Relaxed structures from a DFT study of these cases:
- C on O's site with added H near the interface of amorphous Al2O3 on amorphous InGaZnO4
- C on O's site near the interface of amorphous Al2O3 on amorphous InGaZnO4

They can include metastable forms and reference structures, such as a clean host or a free molecule. Learned potentials proposed many of the starting structures, and made any amorphous part.

A periodic cell (Al52CGa20HIn20O157Zn20, charge +2, net moment 1 μB), relaxed in r2SCAN:
271
Lattice="11 0 0 0 11 0 0 0 25.6374" pbc="T T T"
Ga 8.292 3.751 0.31
O 7.575 9.507 0.266
O 0.301 9.95 0.291
In 2.596 3.947 0.48
Zn 6.935 0.291 0.634
Zn 3.588 0.474 0.634
O 5.722 7.201 0.682
In 3.582 7.487 1.044
Ga 5.719 5.316 1.084
In 10.956 6.165 1.143
O 1.397 7.728 1.135
In 9.424 9.108 1.066
O 5.907 3.244 1.191
O 9.011 5.278 1.169
O 3.86 5.37 1.342
O 3.388 9.72 1.478
O 9.078 2.601 1.562
Zn 10.946 2.921 1.615
O 3.36 2.199 1.694
O 0.485 1.025 1.792
Zn 1.517 9.646 1.879
O 0.975 4.437 2.151
O 5.767 0.256 2.298
Ga 5.524 2.074 2.497
O 9.65 7.543 2.548
O 8.865 10.587 2.534
O 6.411 5.559 2.884
Zn 8.473 5.82 3.001
Ga 10.448 0.312 3.126
O 4.328 7.682 3.098
In 4.355 9.839 3.345
Ga 2.788 1.95 3.412
Zn 8.773 2.834 3.417
O 0.439 9.723 3.537
O 7.08 2.009 3.703
O 1.075 6.733 3.665
O 2.792 0.199 3.809
Ga 1.35 4.896 3.894
Zn 4.989 4.691 3.96
Ga 10.757 7.992 3.966
O 4.563 2.604 4.088
In 7.455 10.868 4.14
Zn 2.875 7.149 4.241
O 9.396 4.406 4.303
In 6.074 7.308 4.315
O 1.654 2.96 4.406
O 6.054 9.389 4.448
O 10.039 1.45 4.521
O 3.198 5.181 4.501
O 7.991 6.86 4.992
Zn 1.711 10.198 5.078
O 3.019 8.796 5.226
Ga 6.113 2.45 5.291
O 6.329 4.24 5.427
H 4.425 0.347 5.543
Zn 10.851 3.095 5.509
O 8.691 10.059 5.657
O 0.797 4.906 5.784
O 10.698 8.089 5.776
In 8.332 4.974 5.998
O 6.786 0.978 6.055
O 5.073 6.667 6.111
In 2.661 3.936 6.175
C 3.883 0.229 6.473
In 9.743 0.563 6.595
Zn 0.311 6.489 6.736
In 8.747 8.18 6.656
O 0.718 10.689 6.719
In 3.884 8.089 6.969
O 9.664 2.662 7.062
Zn 2.262 0.976 7.202
O 1.399 2.636 7.21
Zn 5.642 5.211 7.341
O 4.492 10.291 7.291
O 4.288 3.711 7.36
O 9.454 6.196 7.396
O 1.768 7.567 7.62
In 6.646 10.727 7.737
O 7.412 4.411 7.828
O 7.053 8.668 7.795
Ga 0.769 9.177 7.816
O 8.56 0.405 8.377
O 10.094 8.844 8.487
In 8.047 2.546 8.572
O 6.077 1.737 8.704
Ga 4.418 2.488 8.711
In 0.188 3.107 8.85
Zn 8.545 5.5 9.041
O 4.183 8.306 9.025
O 3.326 1.014 9.129
O 5.696 6.03 9.179
O 1.951 9.713 9.244
Ga 3.925 10.16 9.256
O 0.044 1.104 9.44
Zn 2.171 7.62 9.626
In 6.286 8.048 9.646
O 9.408 3.833 9.7
O 5.753 10.282 9.81
O 1.646 4.005 10.002
Ga 9.908 7.921 10.095
Zn 1.659 0.403 10.159
O 8.233 7.043 10.218
O 4.381 3.467 10.306
In 9.48 0.196 10.413
O 0.413 6.948 10.402
Ga 4.644 5.3 10.467
Zn 6.167 1.08 10.623
O 8.001 1.666 10.658
O 3.159 6.459 10.801
Ga 2.754 3.073 11.212
O 9.717 9.35 11.29
O 2.153 1.424 11.67
In 1.147 5.403 11.652
In 9.145 2.999 11.784
O 3.354 9.408 11.79
Zn 7.511 6.372 12.044
Ga 4.204 7.543 12.006
O 5.869 8.483 12.014
O 5.417 5.937 12.054
O 5.204 1.214 12.244
O 10.976 3.681 12.298
O 10.106 1.002 12.468
O 2.814 4.292 12.547
O 8.111 4.646 12.459
Zn 4.944 10.33 12.496
Ga 0.885 1.265 12.984
Ga 9.79 8.968 13.116
O 8.287 7.813 13.245
Ga 2.258 9.142 13.313
O 0.525 8.303 13.416
Zn 4.331 4.882 13.502
O 3.22 7.401 13.512
Ga 5.955 2.028 13.681
O 7.826 2.205 13.723
O 0.509 5.66 13.657
Ga 6.677 8.482 13.824
O 1.504 10.779 13.875
O 5.878 3.83 13.997
Al 0.041 4.028 14.114
Al 7.721 4.117 14.097
O 6.236 10.242 14.093
O 0.821 2.433 14.351
O 9.503 10.019 14.587
Al 0.612 7.028 14.674
In 9.306 1.125 14.824
O 9.396 3.825 14.866
O 7.434 5.645 15.049
O 3.114 9.293 15.081
O 5.706 7.662 15.248
O 4.116 5.743 15.339
Al 3.626 7.564 15.337
O 5.327 1.498 15.377
O 10.18 7.306 15.638
Al 1.94 10.49 15.631
O 1.96 6.818 15.739
Al 6.174 10.978 15.708
O 3.055 3.438 15.779
Al 5.808 5.773 15.867
O 0.661 4.294 16.006
Al 1.384 2.547 16.079
Al 2.437 5.088 16.074
Al 8.612 6.556 16.076
Al 9.813 9.051 16.092
O 7.824 0.355 16.238
O 2.248 1.044 16.296
O 8.153 8.326 16.335
Al 4.583 2.813 16.403
O 0.467 9.724 16.359
O 10.503 1.911 16.507
Al 9.775 3.608 16.692
O 5.728 4.165 16.776
O 5.51 9.799 16.817
Al 6.503 8.284 16.963
O 8.91 5.19 17.196
O 8.049 2.853 17.251
O 3.94 7.707 17.292
O 6.655 6.455 17.382
Al 7.26 4.369 17.642
O 2.721 10.215 17.695
Al 7.886 1.197 17.798
O 2.502 5.245 17.842
O 4.285 1.994 17.923
Al 4.17 9.351 17.867
O 1.527 2.631 18.044
Al 2.629 1.103 18.142
Al 0.981 9.637 18.074
Al 2.715 6.911 18.337
O 10.311 3.565 18.501
O 10.17 9.147 18.529
O 6.466 0.58 18.649
O 1.366 8.001 18.559
Al 10.873 1.835 18.65
Al 1.154 4.346 18.667
O 6.744 8.554 18.733
O 0.861 0.254 18.831
O 9.31 0.865 18.776
O 0.122 5.795 18.896
Al 9.456 5.101 19.221
Al 7.206 6.842 19.171
O 7.466 4.797 19.344
O 8.945 6.889 19.328
Al 10.696 7.49 19.275
Al 5.108 1.571 19.473
O 4.543 9.391 19.644
Al 9.473 10.344 19.659
Al 6.373 10.023 19.806
O 3.332 0.943 19.885
O 3.455 6.777 19.94
O 0.447 1.965 20.447
O 1.887 4.279 20.353
O 5.95 6.44 20.367
O 5.994 2.853 20.453
O 7.988 10.22 20.517
Al 0.97 0.246 20.721
Al 4.838 7.811 20.745
Al 6.158 4.673 20.8
O 5.561 0.407 20.886
O 9.775 4.761 20.947
O 2.068 9.807 20.861
Al 3.753 10.529 20.946
O 0.105 7.532 21.007
Al 2.952 5.52 21.065
O 10.444 10.408 21.087
Al 1.302 3.037 21.485
O 6.19 8.831 21.476
O 4.383 4.623 21.644
Al 6.608 1.707 21.815
Al 0.055 5.834 21.815
Al 1.665 8.217 21.782
O 3.61 8.263 22.015
Al 7.597 9.653 22.141
O 1.819 6.318 22.159
O 8.283 2.38 22.254
O 7.203 4.894 22.311
Al 8.889 4.229 22.395
O 0.997 0.523 22.541
O 2.699 2.5 22.512
O 0.427 4.003 22.643
O 3.866 10.965 22.762
Al 4.152 3.413 22.915
Al 10.613 10.282 22.876
O 6.999 0.142 23.011
O 9.063 9.119 23.003
O 5.625 2.453 23.123
O 9.795 5.976 23.107
Al 2.474 0.894 23.309
O 0.769 8.906 23.292
O 5.039 6.462 23.643
Al 4.153 7.929 23.636
Al 6.599 5.793 23.72
Al 5.358 10.848 23.723
Al 9.286 7.503 23.768
Al 8.72 1.747 23.868
O 10.018 0.565 24.219
O 9.333 3.563 24.231
O 7.594 7.199 24.219
Al 0.116 3.963 24.337
O 5.362 9.151 24.267
O 4.076 3.505 24.691
O 2.822 8.038 24.752
O 2.164 0.574 24.978
Al 5.731 2.68 25.006
Al 1.057 8.429 25.022
O 6.716 4.635 25.108
O 5.21 0.843 25.207
O 7.505 1.976 25.165
O 1.015 5.177 25.219
O 10.271 7.701 25.243
Al 6.562 8.25 25.221
O 0.639 2.614 25.369
Al 0.464 0.769 25.525

A periodic cell (Al52CGa20HIn20O157Zn20, charge +4, net moment 1 μB), relaxed in r2SCAN:
271
Lattice="11 0 0 0 11 0 0 0 25.6374" pbc="T T T"
O 7.575 9.471 0.245
Ga 8.252 3.703 0.336
O 0.287 9.913 0.25
In 2.559 3.92 0.487
Zn 6.922 0.26 0.555
Zn 3.531 0.489 0.598
O 5.689 7.187 0.701
In 9.434 9.041 1.016
Ga 5.681 5.29 1.101
In 3.549 7.456 1.06
O 1.374 7.7 1.142
O 5.901 3.152 1.225
O 9.007 5.239 1.154
In 10.957 6.112 1.164
O 3.829 5.346 1.339
O 3.37 9.739 1.475
O 3.106 2.155 1.57
O 9.005 2.573 1.626
Zn 10.899 2.88 1.625
O 0.461 0.984 1.75
Zn 1.502 9.628 1.836
O 0.943 4.394 2.198
O 5.858 0.194 2.268
O 8.945 10.522 2.443
O 9.694 7.507 2.538
Ga 5.705 2.009 2.604
O 6.404 5.53 2.869
Zn 8.462 5.804 2.974
Ga 10.483 0.273 3.103
O 4.271 7.676 3.1
Ga 2.827 1.958 3.345
In 4.347 9.827 3.331
Zn 8.683 2.739 3.488
O 0.494 9.705 3.537
O 1.105 6.679 3.739
O 7.072 1.781 3.947
O 4.526 2.652 3.88
Ga 1.438 4.841 3.925
In 7.493 10.661 3.919
O 2.913 0.238 3.952
Zn 5.018 4.575 3.961
Ga 10.809 7.968 3.953
O 9.404 4.327 4.306
Zn 2.893 7.127 4.311
In 6.029 7.246 4.283
O 6.044 9.328 4.409
O 10.059 1.428 4.463
O 1.689 2.88 4.46
O 3.237 5.146 4.549
O 7.99 6.837 4.901
Zn 1.716 10.214 5.082
Zn 10.793 3.146 5.346
O 3.045 8.825 5.287
O 6.398 4.13 5.354
Ga 6.165 2.309 5.609
O 8.662 10.056 5.554
O 10.732 8.078 5.773
H 3.652 1.172 5.857
O 0.89 4.787 5.865
In 8.295 4.973 5.943
C 4.712 0.966 6.099
O 5.078 6.637 6.1
In 2.743 3.768 6.187
In 9.648 0.618 6.49
O 7.536 1.517 6.605
In 8.738 8.167 6.562
Zn 0.311 6.401 6.688
O 0.743 10.629 6.727
O 4.894 10.905 6.715
In 3.806 7.976 6.984
O 10.154 2.601 7.12
O 4.526 3.509 7.189
Zn 5.68 5.108 7.242
O 9.448 6.168 7.304
O 1.752 7.458 7.624
O 7.019 8.73 7.616
O 2.179 2.553 7.8
O 7.473 4.398 7.816
Ga 0.667 9.035 7.76
In 6.812 10.803 7.863
Zn 1.733 0.683 8.014
O 9.985 8.703 8.401
O 8.797 0.312 8.452
In 8.059 2.507 8.51
Ga 4.225 2.375 8.653
O 5.988 1.696 8.818
In 0.318 3.117 8.845
O 4.253 8.479 8.894
Zn 8.668 5.452 8.989
O 5.609 6.042 9.009
O 3.426 0.662 9.146
O 1.652 9.549 9.326
In 6.35 7.98 9.416
O 0.378 1.081 9.516
O 9.473 3.788 9.674
Zn 2.034 7.597 9.66
Ga 4.097 10.054 9.795
O 5.991 10.167 9.895
O 1.549 4.196 10.078
Ga 9.845 7.938 10.077
O 4.246 3.479 10.188
O 8.185 7.003 10.161
Ga 4.627 5.288 10.321
In 9.645 0.227 10.377
O 0.306 6.916 10.432
Zn 1.823 0.101 10.546
O 8.065 1.671 10.594
Zn 6.232 1.11 10.666
O 3.255 6.562 10.71
Ga 2.682 3.217 11.196
O 9.684 9.352 11.264
O 3.325 9.779 11.589
O 2.216 1.561 11.714
In 0.978 5.43 11.723
In 9.154 2.995 11.753
O 5.473 5.81 11.947
Zn 7.572 6.378 12.02
Ga 4.331 7.326 12.047
O 5.753 8.489 12.214
O 10.146 0.979 12.342
O 5.282 1.195 12.284
O 0.01 3.587 12.406
O 8.209 4.676 12.493
O 2.757 4.42 12.565
Zn 5.014 10.331 12.633
Ga 0.853 1.414 12.919
Ga 9.779 9.029 13.092
O 8.297 7.831 13.239
Ga 2.261 9.216 13.216
O 3.192 7.55 13.404
O 0.529 8.36 13.383
Zn 4.353 4.732 13.489
Ga 6.062 1.985 13.711
O 7.924 2.216 13.733
O 0.279 5.71 13.667
O 1.52 10.856 13.751
Ga 6.716 8.494 13.902
O 5.928 3.798 13.983
Al 7.742 4.147 14.11
Al 10.966 4.043 14.201
O 6.328 10.271 14.172
O 0.531 2.298 14.468
Al 0.57 7.089 14.645
O 9.499 10.052 14.594
In 9.396 1.154 14.876
O 9.344 3.883 14.982
O 3.113 9.367 15.015
O 7.41 5.686 15.051
O 4.104 5.78 15.239
Al 3.61 7.626 15.281
O 5.674 7.689 15.28
O 5.387 1.514 15.405
Al 1.909 10.561 15.506
O 1.963 6.845 15.64
O 3.059 3.443 15.72
O 10.196 7.365 15.694
Al 6.238 0.006 15.778
O 0.713 4.321 15.931
Al 5.774 5.823 15.853
Al 2.445 5.111 16.005
Al 8.63 6.578 16.041
Al 1.351 2.573 16.108
Al 9.79 9.105 16.138
O 7.888 0.399 16.299
O 2.219 1.067 16.273
O 8.116 8.331 16.302
O 0.478 9.789 16.296
Al 4.588 2.831 16.374
O 10.457 1.964 16.657
Al 9.658 3.622 16.78
O 5.685 4.215 16.754
O 5.525 9.818 16.843
Al 6.488 8.287 16.982
O 8.888 5.263 17.243
O 3.892 7.754 17.248
O 7.984 2.931 17.34
O 6.6 6.459 17.42
Al 7.189 4.476 17.663
O 2.731 10.265 17.721
Al 7.876 1.257 17.848
O 2.443 5.292 17.786
O 4.275 2.028 17.896
Al 4.164 9.383 17.859
O 1.528 2.663 18.036
Al 0.999 9.694 17.997
Al 2.632 1.133 18.118
Al 2.681 6.952 18.285
O 10.106 9.183 18.4
O 10.318 3.635 18.527
O 1.312 8.038 18.496
O 6.446 0.608 18.648
Al 10.851 1.862 18.632
Al 1.145 4.365 18.661
O 6.746 8.568 18.748
O 0.825 0.267 18.811
O 9.28 0.92 18.843
O 0.125 5.829 19.023
Al 7.185 6.865 19.21
Al 10.66 7.536 19.168
Al 9.42 5.123 19.267
Al 5.092 1.619 19.449
O 7.445 4.862 19.377
O 8.943 6.933 19.392
O 4.535 9.416 19.64
Al 9.449 10.355 19.622
Al 6.362 10.047 19.802
O 3.316 1.002 19.865
O 3.429 6.81 19.883
O 1.889 4.263 20.326
O 0.425 1.967 20.436
O 5.954 2.892 20.447
O 5.912 6.468 20.394
O 7.982 10.225 20.517
Al 0.953 0.242 20.684
Al 4.809 7.843 20.738
Al 6.106 4.701 20.82
O 2.105 9.837 20.847
O 5.54 0.44 20.871
Al 3.77 10.608 20.909
O 9.713 4.699 20.977
Al 2.937 5.532 20.979
O 0.115 7.592 20.973
O 10.472 10.291 21.027
Al 1.317 3.017 21.468
O 6.151 8.864 21.477
O 4.322 4.649 21.651
Al 6.558 1.718 21.808
Al 10.983 5.702 21.844
Al 1.722 8.32 21.808
O 1.686 6.387 21.971
O 3.581 8.181 22.039
Al 7.575 9.651 22.139
O 8.234 2.35 22.225
O 7.138 4.882 22.332
Al 8.779 4.162 22.399
O 0.956 0.516 22.496
O 2.695 2.472 22.493
O 0.497 4.039 22.641
O 3.847 10.94 22.736
Al 4.123 3.418 22.927
Al 10.589 10.265 22.853
O 6.974 0.133 23.013
O 9.049 9.083 22.97
O 5.598 2.46 23.122
O 9.761 5.977 23.09
Al 2.442 0.866 23.275
O 0.768 8.907 23.27
O 4.998 6.414 23.687
Al 4.144 7.892 23.664
Al 5.329 10.816 23.712
Al 8.675 1.701 23.839
Al 6.56 5.761 23.766
Al 9.241 7.48 23.773
O 9.974 0.518 24.17
O 9.29 3.544 24.173
O 7.561 7.169 24.235
Al 0.073 3.93 24.327
O 5.34 9.123 24.268
O 4.051 3.493 24.698
O 2.788 7.995 24.746
O 2.113 0.537 24.926
Al 5.69 2.649 25.027
Al 1.035 8.399 25.013
O 6.678 4.598 25.147
O 5.178 0.815 25.187
O 7.489 1.955 25.15
O 0.986 5.133 25.219
O 10.271 7.655 25.213
Al 6.533 8.226 25.239
O 0.525 2.571 25.349
Al 0.429 0.74 25.5

A periodic cell (Al52CGa20HIn20O157Zn20, charge +2, net moment 1 μB), relaxed in r2SCAN:
271
Lattice="11 0 0 0 11 0 0 0 25.6374" pbc="T T T"
O 7.569 9.47 0.231
O 0.294 9.916 0.236
Ga 8.252 3.724 0.329
Zn 6.927 0.263 0.535
In 2.557 3.919 0.473
Zn 3.536 0.494 0.592
O 5.69 7.191 0.678
In 3.553 7.465 1.045
In 9.434 9.046 0.994
Ga 5.68 5.296 1.087
O 1.375 7.702 1.128
O 5.902 3.154 1.21
O 9 5.258 1.157
In 10.956 6.12 1.163
O 3.827 5.351 1.315
O 3.367 9.751 1.473
O 3.106 2.161 1.565
O 9 2.589 1.618
Zn 10.896 2.884 1.621
O 0.456 0.987 1.741
Zn 1.497 9.621 1.825
O 0.941 4.396 2.195
O 5.86 0.197 2.253
O 8.946 10.53 2.422
O 9.695 7.524 2.53
Ga 5.708 2.011 2.59
O 6.398 5.529 2.855
Zn 8.46 5.818 2.975
Ga 10.484 0.273 3.097
O 4.269 7.681 3.085
Ga 2.829 1.967 3.342
In 4.341 9.831 3.33
Zn 8.685 2.743 3.482
O 0.498 9.709 3.534
O 1.1 6.685 3.727
O 7.073 1.781 3.936
O 4.531 2.659 3.865
Ga 1.429 4.845 3.923
In 7.497 10.659 3.904
O 2.915 0.249 3.954
Zn 5.019 4.581 3.961
Ga 10.804 7.975 3.953
O 9.408 4.329 4.299
Zn 2.891 7.131 4.301
In 6.027 7.248 4.279
O 6.042 9.334 4.403
O 10.055 1.429 4.454
O 1.69 2.883 4.461
O 3.232 5.152 4.539
O 7.995 6.835 4.885
Zn 1.719 10.218 5.085
Zn 10.789 3.144 5.344
O 6.4 4.124 5.349
O 3.049 8.827 5.277
O 8.672 10.051 5.535
Ga 6.168 2.303 5.598
H 3.649 1.195 5.849
O 10.734 8.079 5.775
O 0.882 4.791 5.859
In 8.296 4.972 5.939
C 4.706 0.978 6.093
O 5.085 6.628 6.094
In 2.738 3.783 6.194
In 9.644 0.614 6.488
O 7.529 1.505 6.603
In 8.733 8.167 6.557
Zn 0.306 6.399 6.697
O 0.739 10.633 6.729
O 4.874 10.926 6.728
In 3.799 7.96 6.981
O 10.147 2.601 7.119
O 4.526 3.496 7.189
Zn 5.679 5.099 7.239
O 9.441 6.171 7.305
O 1.742 7.453 7.63
O 7.011 8.734 7.61
O 2.176 2.555 7.806
O 7.474 4.392 7.815
Ga 0.662 9.036 7.761
In 6.8 10.804 7.872
Zn 1.73 0.684 8.018
O 9.978 8.709 8.409
O 8.791 0.318 8.46
In 8.057 2.502 8.512
Ga 4.22 2.374 8.661
O 5.988 1.702 8.83
In 0.314 3.121 8.845
O 4.244 8.47 8.902
Zn 8.666 5.45 8.987
O 5.597 6.025 9.008
O 3.419 0.663 9.16
O 1.645 9.548 9.333
In 6.346 7.968 9.409
O 0.371 1.085 9.531
O 9.466 3.783 9.678
Zn 2.034 7.596 9.659
Ga 4.088 10.047 9.802
O 5.98 10.172 9.906
O 1.545 4.191 10.09
Ga 9.842 7.937 10.084
O 4.238 3.471 10.203
O 8.188 6.994 10.169
Ga 4.616 5.283 10.326
In 9.643 0.222 10.391
O 0.308 6.922 10.444
Zn 1.815 0.095 10.551
O 8.065 1.662 10.617
Zn 6.229 1.101 10.677
O 3.242 6.554 10.724
Ga 2.67 3.207 11.208
O 9.689 9.348 11.285
O 3.317 9.764 11.607
O 2.213 1.547 11.729
In 0.986 5.437 11.733
In 9.156 2.999 11.755
O 5.463 5.809 11.955
Zn 7.565 6.375 12.019
Ga 4.325 7.333 12.048
O 5.746 8.492 12.242
O 5.275 1.194 12.299
O 10.147 0.971 12.382
O -0.001 3.604 12.405
O 8.194 4.67 12.496
O 2.752 4.407 12.581
Zn 5.008 10.329 12.643
Ga 0.865 1.381 12.947
Ga 9.779 9.017 13.115
O 8.293 7.826 13.247
Ga 2.262 9.205 13.236
O 3.189 7.534 13.414
O 0.529 8.354 13.406
Zn 4.354 4.734 13.489
Ga 6.055 1.981 13.727
O 7.915 2.208 13.749
O 0.282 5.712 13.679
O 1.534 10.843 13.791
Ga 6.715 8.491 13.916
O 5.926 3.795 13.991
Al 7.743 4.141 14.115
Al 10.976 4.043 14.203
O 6.331 10.272 14.183
O 0.572 2.319 14.462
O 9.503 10.033 14.624
Al 0.565 7.083 14.67
In 9.389 1.133 14.873
O 9.35 3.872 14.977
O 3.132 9.353 15.026
O 7.408 5.682 15.05
O 4.107 5.772 15.244
Al 3.614 7.612 15.293
O 5.67 7.68 15.287
O 5.38 1.507 15.422
Al 1.935 10.541 15.553
O 3.065 3.439 15.727
O 1.966 6.838 15.651
O 10.186 7.352 15.71
Al 6.231 10.998 15.79
O 0.722 4.323 15.937
Al 5.776 5.81 15.858
Al 2.451 5.107 16.018
Al 1.359 2.575 16.11
Al 8.617 6.571 16.064
Al 9.796 9.09 16.184
O 7.881 0.381 16.305
O 2.227 1.07 16.281
O 8.108 8.326 16.313
O 0.492 9.766 16.308
Al 4.58 2.82 16.395
O 10.457 1.949 16.636
Al 9.647 3.596 16.778
O 5.681 4.202 16.759
O 5.511 9.806 16.843
Al 6.477 8.276 16.988
O 8.862 5.227 17.23
O 7.969 2.902 17.328
O 3.895 7.733 17.266
O 6.597 6.449 17.415
Al 7.183 4.447 17.671
O 2.731 10.256 17.695
O 2.481 5.275 17.795
Al 7.868 1.236 17.853
O 4.267 2.023 17.92
Al 4.156 9.365 17.865
O 1.523 2.668 18.035
Al 0.999 9.679 18.017
Al 2.619 1.126 18.134
Al 2.683 6.933 18.321
O 10.114 9.181 18.396
O 10.294 3.605 18.52
O 1.336 8.041 18.52
O 6.434 0.589 18.643
Al 10.849 1.858 18.638
Al 1.138 4.38 18.648
O 6.724 8.556 18.747
O 0.838 0.271 18.8
O 9.28 0.905 18.831
O 0.102 5.832 18.848
Al 9.436 5.142 19.217
Al 7.183 6.854 19.207
Al 10.68 7.518 19.234
O 8.928 6.931 19.335
O 7.435 4.845 19.373
Al 5.085 1.591 19.471
O 4.521 9.398 19.64
Al 9.447 10.343 19.623
Al 6.347 10.03 19.81
O 3.311 0.966 19.875
O 3.416 6.79 19.924
O 1.85 4.304 20.338
O 0.433 1.968 20.425
O 5.976 2.868 20.444
O 5.913 6.456 20.391
O 7.973 10.213 20.501
Al 0.948 0.243 20.689
Al 4.805 7.825 20.744
Al 6.126 4.685 20.819
O 2.06 9.811 20.832
O 5.539 0.421 20.875
O 9.759 4.779 20.928
Al 3.731 10.55 20.924
O 0.105 7.536 20.963
O 10.44 10.361 21.035
Al 2.927 5.53 21.06
Al 1.274 3.046 21.469
O 6.159 8.85 21.468
O 4.351 4.623 21.638
Al 6.589 1.715 21.81
Al 0.035 5.843 21.796
Al 1.652 8.221 21.76
O 3.581 8.245 22.014
Al 7.577 9.652 22.129
O 8.268 2.379 22.229
O 1.79 6.317 22.157
O 7.181 4.888 22.318
Al 8.877 4.238 22.384
O 0.962 0.516 22.499
O 2.671 2.503 22.491
O 0.385 3.993 22.632
O 3.836 10.961 22.733
Al 10.594 10.264 22.841
Al 4.127 3.41 22.915
O 6.971 0.134 22.994
O 9.043 9.098 22.976
O 5.605 2.454 23.113
O 9.768 5.971 23.077
Al 2.438 0.89 23.27
O 0.755 8.896 23.26
O 5.016 6.441 23.642
Al 4.128 7.906 23.633
Al 6.571 5.765 23.737
Al 9.254 7.484 23.749
Al 5.326 10.826 23.693
Al 8.709 1.751 23.844
O 9.985 0.539 24.175
O 9.286 3.57 24.218
O 7.571 7.171 24.218
O 5.339 9.132 24.246
Al 0.072 3.947 24.331
O 4.056 3.489 24.687
O 2.801 8.02 24.747
O 2.118 0.557 24.924
Al 5.699 2.65 25.014
Al 1.039 8.398 24.989
O 7.491 1.956 25.138
O 6.671 4.608 25.131
O 5.179 0.818 25.175
O 0.989 5.143 25.221
O 10.271 7.653 25.203
Al 6.531 8.227 25.209
O 0.537 2.585 25.352
Al 0.431 0.748 25.491
